Calculated properties

Compound & Symmetry & System & Functional & Remark & Result \\
\hline
B2Ca3N4 & Pnnm, No. 58 & beryllium-for-boron substitution (Be_B), 8h position, fractional coordinates 0.24, 0.0, 0.26, optimal growth conditions for forming this defect & r²SCAN with HSE06 band edges & further charges may be stable & formation energy with Fermi level in mid gap 1.57 eV \\
AlN8Ta7 (331) & Fm-3m, No. 225 & terminated by 2 N, with 4 Ta beneath and, on the other side, terminated by 2 N, with AlTa3 beneath & r²SCAN & - & mean surface energy 1.95 J/m²; mean tensile surface stress averaged over directions 1.5 N/m \\
SrPt2S4 & P21/m & (100) surface, ending in Sr over 2 S and, on the other side, ending in S over S and 2 Pt & r²SCAN & - & mean surface energy 0.83 J/m²; filled surface states above valence top 0.38 eV; empty surface states below conduction bottom 0.42 eV; mean tensile surface stress averaged over directions 0.3 N/m \\
2H-CuO2Y (21-30) & P63/mmc, No. 194 & CuO2-terminated, with 2 Y beneath & r²SCAN & - & outer atoms move out from slab middle (Cu) -0.08 Å; outer atoms move out from slab middle (O) -0.06 Å \\
GeO5Sr3 & P4/ncc, No. 130 & vacant oxygen site (Va_O), 4c site (0.25, 0.25, 0.21) & HSE & further charges may be stable & transition level above valence band (+2/+1) 2.89 eV; transition level below conduction band (+2/+1) 1.73 eV; transition level above valence band (+1/0) 4.01 eV; transition level below conduction band (+1/0) 0.62 eV \\
Zn4Te3Se & P-43m & (110) surface, ending in Zn2Te2 over Zn2TeSe, from the bulk band edges & HSE & - & ionization potential 5.77 eV \\
CoCrP (001) & Pnma, No. 62 & Cr-terminated, with P beneath and, on the other side, Cr-terminated, with P, Co, Co and P beneath & r²SCAN & - & mean surface energy 2.04 J/m²; mean tensile surface stress averaged over directions 1.0 N/m \\
zinc-blende boron nitride & - & helium diffusing interstitially, neutral & HSE & this method missed its lab check & migration barrier (in all three dimensions) 2.40 eV \\
CCr2Mo (010) & Cmcm, No. 63 & C-terminated, with 2 Cr beneath & r²SCAN & - & surface energy 2.80 J/m2 \\
parawollastonite (CaSiO3) & P21/c & O vacancy, site 4e at 0.24 0.63 0.01 & DD-RSH-CAM & - & transition level above valence band (+2/0) 5.19 eV; transition level below conduction band (+2/0) 3.93 eV; transition level above valence band (0/-1) 8.51 eV; transition level below conduction band (0/-1) 0.61 eV \\
CuMg2V2O8 & P21/c & (10-1) surface, ending in O over O and O, from the bulk band edges & r²SCAN & - & ionization potential 7.39 eV \\
monoclinic hafnium dioxide & - & sulfur–silicon complex (S_O–Si_Hf) & HSE & S_O–Si_Hf(+4) has rearranged away from the named sites; a level of S_O–Si_Hf may be missing & transition level above valence band (+4/0) 2.13 eV; transition level below conduction band (+4/0) 3.56 eV \\
Al4O9Sr3 (010) & P-1, No. 2 & Sr-terminated, with O beneath, from the bulk band edges & HSE & - & ionization potential 5.68 eV \\
Cd4MgS5 & R3m, No. 160 & thulium-for-cadmium substitution (Tm_Cd), Wyckoff site 3a, (x, y, z) = (0, 0, 0.8), atomic chemical potentials minimizing the defect formation energy & r²SCAN+rVV10 with HSE06 band edges & - & formation energy with Fermi level in mid gap 0.41 eV \\
Hf2Pt4Sb4Zr & I-42m, No. 121 & vacant zirconium site (Va_Zr) & r²SCAN with HSE06 band edges & further charges may be stable & unpaired electrons (charge -2) 2; unpaired electrons (charge -3) 1; unpaired electrons (charge -4) 0.00 \\
MnRh (111) & Pm-3m, No. 221 & terminated by a half-occupied layer of Rh, with Mn beneath & r²SCAN & - & work function 4.23 eV \\